{"compound": "polar orthorhombic ZrO2", "system": "Cl interstitial defect", "method": "HSE", "remark": "this charge state isn't settled", "nearest-neighbour distance d_NN of Cl (neighbour: Zr), charge -5 [Å]": 2.45}